Computed values

Compound  System  Method  a-axis length [Å]  Lattice parameter c [Å]  Mean dopant-site bond length (CN = 2) [Å]  Relative change in mean atomic volume [%]
gray selenium (Se)  substitutional Sb, 1 in 27  PBE+D3(BJ)  4.116  5.167  2.672  0.115